First-principles data

Task: estimate the r2SCAN+rVV10 result for the HBr/NiO(100) adsorption system with a bare substrate (coverage 0.73 per nm², reacted: split into Br (on Ni) and H (on O), 1 Br-H bond opened) (remark: no Hubbard U).
Answer: min. d(Br–Ni), adsorbate Br to surface Ni 2.44 Å, min. d(H–O), adsorbate H to surface O 1.00 Å and shortest hydrogen bond donated by surface O-H groups, H···Br distance 2.15 Å